Calculated properties

[r²SCAN] skutterudite LaFe4As12: density = 7.31 g cm⁻³, energy relative to competing phases = -19 meV atom⁻¹, atomisation energy per atom = 3.69 eV/atom, total density of states (TDOS) at EF = 0.41 per eV per atom
[r2SCAN+DMFT at 600 K with a fixed double counting] CaYCo4 in F-43m: resistivity change with the assumed scattering rate scaled by 0.1 = 58 %
[r2SCAN+rVV10, with HSE06's ε∞] Gd3FeO6 in Cmc21: highest phonon frequency at Γ with the non-analytical term correction = 677 cm⁻¹, total hyperbolic bandwidth = 270 cm⁻¹
[r²SCAN] Heusler MgPd2In: density = 8.82 g cm⁻³, energy relative to competing phases = -15 meV atom⁻¹, atomisation energy per atom = 3.78 eV/atom, total density of states (TDOS) at EF = 0.35 per eV per atom